At the r2SCAN ΔSCF on r2SCAN+rVV10 geometries level, a surface Zn atom (bonded to 3 O, and to N of the adsorbate; 1.6 Å below the adsorbate-free surface's top heavy atom) beside intact adsorbed NH3 on bare a-InGaZnO4 surface (adsorbed at an areal density of 0.86/nm²) (remark: its lab check passed, but had no case like this; one small patch, and a learned potential made the glass) shows a Zn 2p3/2 relative binding energy (substrate line set to zero) of 0.36 eV, an initial-state term of ΔE_B(Zn 2p3/2) relative to the substrate line of 0.18 eV and a final-state contribution to the Zn 2p3/2 core-level shift relative to the substrate peak of 0.18 eV.
According to ωB97M-V//ωB97X-D3(BJ), the product complex of the gas-phase ligand exchange MoOF4 + SiH3N(CH3)2 → MoO(N(CH3)2)F3 + SiH3F (S = 0) (remark: not checked against measurements) has a ΔH_298 with respect to the isolated reactants of -100.8 kJ mol⁻¹.
At the r2SCAN+rVV10 level, In_Ga point defect in suspended monolayer GaS (remark: a lower bound, as the guest's own compounds aren't counted; not checked against measurements) shows a defect formation energy in the neutral charge state, Ga-rich limit, elemental solid In reference of 0.31 eV and a defect formation energy in the neutral charge state, S-rich limit, elemental solid In reference of -1.15 eV.
According to r2SCAN, an interstitial Na atom complexed with a B dopant on a Si site in α-quartz silica in P3221, no. 154 (q = 0) (remark: such values missed their lab check) has a Si 2p E_B(defective) − E_B(pristine) in the initial-state picture for an atom 4.1 Å from the defect centre of 0.48 eV.
According to rev-vdW-DF2//r2SCAN+rVV10, SiMe2(NMe2)2 adsorbed on bare Cu2O(111) (molecularly adsorbed at 0.81 per nm²) (remark: not checked against measurements; the surface is metastable, as it has a lower form) has an adsorption energy E_ads (negative = exothermic) of -1.61 eV.
According to r2SCAN, a Zn atom (bonded to 5 O; 3.88 Å from the defect) at an O vacancy (charge +2; the missing O was bonded to 1 In, 1 Ga and 2 Zn; nearest metals Zn at 2.3 Å, Zn at 2.3 Å, Ga at 2.9 Å, Ga at 3.2 Å and In at 3.7 Å) in amorphous indium gallium zinc oxide with an atomic ratio of In:Ga:Zn = 4:2:3 (remark: not checked against measurements; a learned potential made the glass; includes a lasting rearrangement of the glass; without the cell's charged background, about 0.2 eV higher per unit of positive charge; with the core hole its sign may differ) has an initial-state contribution to the Zn 1s binding energy shift from the average over Zn atoms in the defect-free film of -0.06 eV and an initial-state Zn 1s core-level binding energy shift relative to the same atom in the defect-free structure of -0.16 eV.
At the r2SCAN level, interstitial Si in RuSi in Pm-3m shows a defect relaxation volume (216-site supercell) of 25.7 Å3 and a nearest defect atom–Si distance of 2.13 Å.
According to rev-vdW-DF2//r2SCAN+rVV10, the etch step *Ti + *OH + HF(g) + H2O(g) → *Ti-F + H2O(g) + H2O(g) (HF turning OH into H2O, with H2O as the proton's relay) on anatase TiO2(001) hydroxylated to 4.7 terminal OH per nm² (1.28 nm² surface cell) (remark: not checked against measurements; other bonds change too) has a ΔE_r from isolated reactants to desorbed products of -0.39 eV, a reaction energy to the adsorbed products, referenced to the separated reactants, excluding desorption of -1.29 eV and an energy to desorb both gaseous products of 0.90 eV.
According to one-shot HSE06 on r2SCAN+rVV10 orbitals and geometries, a Pbcn Hf0.5Zr0.5O2 (001) slab in vacuum (5 cation layers) (indices defined for lattice constants 5.0, 5.7, 5.2 Å, hafnium and zirconium occupying alternate planes, nothing adsorbed) (remark: not checked against measurements; the k-mesh can miss a band edge) has an ionisation energy I (mean of top and bottom faces) of 7.56 eV, a mean of the top- and bottom-surface EAs of 2.40 eV and a theoretical band gap (counting any surface states) of 5.17 eV.
According to DD-PBE0 on HSE06 geometries, a vacancy on the O sublattice complexed with a La dopant on a Hf site in monoclinic hafnium oxide (charge +2, spin 1/2, on the O site with 3 Hf at a mean 2.08 Å, about C1 symmetry, nucleus: Hf with 6 O at 1.98 to 2.13 Å, 2.13 Å from the atom with the most spin) (remark: the isotropic part lacks core polarization) has a ¹⁷⁷Hf isotropic hyperfine parameter a_iso of -23.3 MHz and a ¹⁷⁷Hf anisotropic hyperfine parameter b (A∥ = a + 2b) of -0.38 MHz.
According to r2SCAN+rVV10, one Cl2 molecule in a-C:H with 36 at.% H (modeled as C96H54) (site of lowest insertion energy in one supercell, nearest atom of the unperturbed glass 1.62 Å from its center, tightest contact Cl–H 2.01 Å, thermal motion neglected) (remark: the glass is a bond-switching model; for the intact gas, which may also react with the glass) has a net AIM charge on the molecule of -0.22 e, a molecular bond distance d_mol of 2.051 Å, a largest single-atom displacement of the glass network of 0.77 Å and an E_strain (glass) of 0.77 eV.
At the PBEsol level, RhScSi2 in Pnma, no. 62 (r²SCAN meta-GGA geometry, axes labelled c, a, b from longest to shortest) shows an average carrier speed at the Fermi level of 4.80 ×10⁵ m/s.
According to RPBE//rev-vdW-DF2, RuO4 adsorbed on Al-terminated RuAl(100) precovered with 4.7 C2H5 per nm² (1.07 nm² cell) (remark: the same calculation in rev-vdW-DF2 missed its lab check on clean surfaces; the layer rearranges into a higher form than its reference, and a lower one may exist) has an E_ads (negative if bound) of -3.57 eV.
At the LAK on r2SCAN geometries level, a Ga atom (neighbours O at 1.88, 1.92 and 1.93 Å; nearest metal Ga at 3.06 Å; 1.87 Å from the defect) with the most spin in its sphere at an O vacancy (charge +1; the missing O was bonded to 3 Ga; nearest metals Ga at 1.9 Å, Ga at 2.4 Å, Ga at 3.0 Å, Ga at 3.2 Å and Ga at 3.7 Å) in Ga2O3 in the amorphous phase (remark: a learned potential made the glass; this form is never the stable one in HSE06) shows a s-channel spin population in the atom's projector augmented-wave sphere of 0.202 electrons, a spin-up minus spin-down p occupancy of the atom's PAW sphere of 0.128 electrons and an atomic d spin population ρ_d within the PAW radius of -0.003 electrons.
According to r2SCAN+rVV10, the reaction C2H5* → H* + C2H4(g) (β-hydride elimination; the group's β H atom goes to a surface As atom that is bonded to its site) at two bonded surface atoms (Ga-C2H5 and bare As) on otherwise clean GaAs(110) (1.35 nm² cell) (remark: not checked against measurements) has an energy of reaction to the separated products of 1.53 eV, a ΔE(ads. products), pre-desorption reaction energy of 1.00 eV and an E_des of the gaseous product of 0.53 eV.
At the r2SCAN + transition-state theory level, oxygen vacancy in 2:1:2 amorphous In-Ga-Zn oxide (In:Ga:Zn cation ratio) (independent structural model 2 with 161 atoms) (remark: a learned potential made the glass; not checked against measurements) shows a log₁₀(D / cm² s⁻¹) at 100 °C for E_F = E_CBM, including trapping at q = 0 of -19.1, a log₁₀(D / cm² s⁻¹) at 200 °C for E_F = E_CBM, including trapping at q = 0 of -15.3, a log₁₀(D / cm² s⁻¹) at 300 °C for E_F = E_CBM, including trapping at q = 0 of -12.9 and a log₁₀(D / cm² s⁻¹) at 400 °C for E_F = E_CBM, including trapping at q = 0 of -11.2.
At the r2SCAN level, an O atom (neighbours In at 2.10 Å (which has 5 O), In at 2.12 Å (5 O), In at 2.15 Å (6 O); 2.96 Å from the defect) at an O vacancy (charge +1; the missing O was bonded to 3 In; nearest metals In at 1.9 Å, In at 2.0 Å, In at 2.1 Å, In at 3.5 Å and In at 3.8 Å) in amorphous In-Zn-O with In:Zn = 5:1 (remark: not checked against measurements; a learned potential made the glass; it may ionize in a larger cell; this form is never the stable one in HSE06) shows a contact hyperfine parameter for O-17 of -36.6 MHz, a ¹⁷O hyperfine coupling A_xx (smallest-magnitude principal value) of -28.3 MHz, a ¹⁷O HFC tensor principal value of intermediate magnitude of -28.6 MHz and a principal ¹⁷O hyperfine coupling constant of largest magnitude of -52.8 MHz.
According to r2SCAN+rVV10, a vacuum-separated ZrO2 (001) slab containing 6 cation layers and constructed from the monoclinic structure (space group P21/c) (2 H2O adsorbed on each surface per 27 Å² cell) (remark: not checked against measurements) has a separation of cation layers 1 and 2 (layer 1 outermost, mean of the two faces) of 2.638 Å, a separation of cation layers 2 and 3 (layer 1 outermost, mean of the two faces) of 2.612 Å and a separation of cation layers 3 and 4 (layer 1 outermost, mean of the two faces) of 2.614 Å.
At the ωB97X-D3(BJ) level, the transition state of the gas-phase reaction Hf(CH3O)3Cp + SiH3NHSiH3 → Hf(N(SiH3)2)(CH3O)2Cp + CH3OH (singlet path; second reactant: a molecular model of an imide bridge; surface modeled: silicon nitride) shows a bond-forming H···O distance of 1.22 Å and a Mayer bond order (MBO) of the H–O bond being formed of 0.47.
At the rev-vdW-DF2 level, CHNH* dissociation into CH* and NH* on the Al/Sc-terminated Al3Sc(111) surface (remark: not checked against measurements) shows a surface reaction energy ΔE, each adsorbate in its own cell of -0.76 eV.
At the r2SCAN level, the interstitial-type Frank partial dislocation in zinc telluride in F-43m, no. 216 (1/3⟨111⟩ partial dislocation, line along ⟨110⟩, fault in the (111) plane, core configuration of lowest energy found, periodic dipoles with 22 Å between cores) (remark: not checked against measurements) shows a smallest bond angle in the tellurium-core dislocation structure of 86 deg, a max. bond angle, Te dislocation core of 131 deg, a (ΔV/V_bulk)_min of the atomic Voronoi cells at the Te core of -5.8 % and a max. ΔV/V_bulk of the atomic Voronoi cells at the Te core of 20.7 %.
According to r2SCAN+rVV10 with HSE06 band edges, a Sn dopant on a Hf site in 1T-hafnium disulfide (μ_i = μ_i(pure element) for every species) (remark: not checked against measurements) has a formation energy with the Fermi level at midgap of 4.36 eV and a q minimizing the formation energy E_f(q) at E_F = E_g/2 above the VBM of 0.00 e.
At the r2SCAN+rVV10 level, pentakis(dimethylamido)tantalum adsorbed on bare ruthenium(0001) (1.01 nm² supercell) shows a change in the cell's dipole moment on adsorption (positive if its positive end points outward) of 1.03 e Å, a work function change ΔΦ on adsorption of -1.90 eV, a ΔZPE for adsorption of -0.01 eV and an entropy change upon adsorption within the harmonic approximation, T = 250 °C, p = 1 bar of -294 J/(mol K).
According to a mean-field microkinetic model on r2SCAN+rVV10//rev-vdW-DF2 (worse than guessing on published processes), thermal ALD of TaSi2 on Si-terminated TaSi2(10-12) from Ta((CH3)3CN)(N(CH3)2)3, then Si2H6 (doses: 10 Pa for 2 s then 100 Pa for 10 s, with 5 s purges) (remark: this model missed its lab check; growth from the precursor alone may be false; the model has no sink for the precursor's carbon, so any that stays limits growth; saturation is unsure, as dense layers rebuild the surface; no growth of TaSi2, with solid Si3N4 favoured; that may be false, as this functional puts deposition too far uphill; not yet steady) has a net growth per cycle (GPC) of Si at 300 °C of 0.0099 atoms/nm², a net growth per cycle (GPC) of Ta at 300 °C of 0.00 atoms/nm², a net growth per cycle (GPC) of Si at 400 °C of 0.0087 atoms/nm² and a net growth per cycle (GPC) of Ta at 400 °C of 0.00 atoms/nm².